DFT results

Cu3NbTi (I4mm) by DFT-PBEsol => average volume per atom 13.7 Å³/atom
tetragonal perovskite KNbO3, under biaxial strain of +2.25% in the (001) plane, other dimensions fixed by HSE06@PBE => computed band-gap energy 3.37 eV